Calculated properties

CrKTeO₆ (space group P312) by r²SCAN shifted to the HSE06 gap → calculated E_onset − Eg 0.06 eV, E_onset (direct absorption, α = 10/μm) 2.73 eV, coefficient of direct absorption for 589 nm light 0.00 per μm, limiting efficiency of a 0.5-micrometre-thick solar cell based on the direct absorption spectrum 6.8 %